## diamond (C), W_C center, charge -1, spin 1/2, about D2d symmetry, nucleus: C with 4 C at 1.52 to 1.55 Å, 3.93 Å from the atom with the most spin, mean of 4 alike
DD-PBE0 on HSE06 geometries results
isotropic ¹³C hyperfine coupling constant: 4.22 MHz
dipolar part of the ¹³C hyperfine interaction, (A∥ − A_iso)/2: 0.75 MHz
N↑ − N↓ in the atom's Voronoi cell: 0.005 electrons

## 3C-SiC (F-43m), Ga on Si's site, 3C polytype, charge 0, spin 1/2, about C3v symmetry, nucleus: C with 4 Si at 1.89 to 1.90 Å, 2.97 Å from the atom with the most spin, mean of 3 alike
PBEsol on HSE06 geometries results
isotropic ¹³C hyperfine coupling constant: 4.07 MHz
dipolar part of the ¹³C hyperfine interaction, (A∥ − A_iso)/2: 4.46 MHz
N↑ − N↓ in the atom's Voronoi cell: 0.041 electrons